Simulation summary

SrLa3Mg4 in P4/mmm | v2-sregTM | density of states within about 0.4 eV of the Fermi level 1.078 states/eV per atom
cubic LuMn<sub>4</sub>Cu<sub>3</sub>O<sub>12</sub> in Im-3, No. 204 | GGA-PBEsol | density of states within about 0.4 eV of the Fermi level 0.325 states/eV per atom | spin polarisation near the Fermi level 20.21 % | largest spin moment on one atom 2.313 μB
orthorhombic Hf<sub>4</sub>Ni<sub>4</sub>BiSb<sub>3</sub> in Fmm2, No. 42 | r2SCAN+D3(BJ) | density of states within about 0.4 eV of the Fermi level 0.542 states/eV per atom
monoclinic YCoNi<sub>3</sub>Sn<sub>6</sub> in Cm, No. 8, (001)-plane biaxial strain: -2% | TM | density of states within about 0.4 eV of the Fermi level 0.552 states/eV per atom
Mg2CoCuN2 in Pmmm | GGA-PBEsol | density of states within about 0.4 eV of the Fermi level 0.414 states/eV per atom | largest spin moment on one atom 0.806 μB
HfSnPt2S8 in P2/m, +1% biaxial strain in the (001) plane | TM | density of states within about 0.4 eV of the Fermi level 0.208 states/eV per atom
monoclinic AgCuSnTe<sub>3</sub> in P2<sub>1</sub>/m, No. 11, under uniaxial strain of +1.6% in the [100] direction | r²SCAN | density of states within about 0.4 eV of the Fermi level 0.461 states/eV per atom | energy relative to the unstrained cell 0.888 meV/atom | uniaxial stress, positive in tension 0.713 GPa
orthorhombic TiNb<sub>6</sub>C<sub>2</sub>N<sub>5</sub> in Imm2, No. 44 | LDA | density of states within about 0.4 eV of the Fermi level 0.443 states/eV per atom